Calculated properties

* Ge dangling bond with mixed back-bonding (two Si, one Ge) near SiO2-covered relaxed Si0.25Ge0.75(001), 0.9 Å into the Si0.25Ge0.75 from interface 1: HISS (remark: one site in one model; the same calculation in HSE06 failed its lab check on Si and SiC) thermodynamic charge transition level ε(0/-1) referenced to the Si0.25Ge0.75 valence band maximum 0.50 eV